First-principles data

Formula & Symmetry & Method & Result \\
\hline
Ni$_3$SeS & R3, rhombohedral & DFT (PBE) & net magnetic moment μ 0.00 μB/atom \\
KNi$_3$As$_2$ & C2/m, monoclinic & r2SCAN meta-GGA & E$_f$ -0.36 eV per atom \\
Li$_3$SbS$_4$ (lithium thioantimonate) & Pban, orthorhombic & r²SCAN+rVV10 & volume per atom 21.7 Å³/atom \\
NpZrC$_2$ & P4/nmm, tetragonal & r2SCAN meta-GGA & D$_{calc}$ 10.06 g/cc; cohesive energy per atom 6.89 eV per atom; total density of states (TDOS) at E$_F$ 0.462 per eV per atom \\